Within r2SCAN, Cl diffusion along the Σ5 (001) twist grain boundary in bcc Mo (remark: this method missed its lab check) is found to have a migration energy of the Cl–vacancy pair on Mo sites along [310] of 1.44 eV, a migration energy of the Cl–vacancy pair on Mo sites along [-130] of 1.44 eV, an activation energy for migration of the Cl interstitial or interstitialcy along [310] of 1.45 eV and an activation energy for migration of the Cl interstitial or interstitialcy along [-130] of 1.45 eV.